Simulation summary

The (11-20) surface plane of LaRbSe2 (R-3m) (film thickness 8.8 Å) was studied in HSEsol, where its E_vac − E_CBM equals 1.91 eV.